With PBE, we obtain for CrCoCu [Imm2] a formation energy from the elements of 0.21 eV atom⁻¹.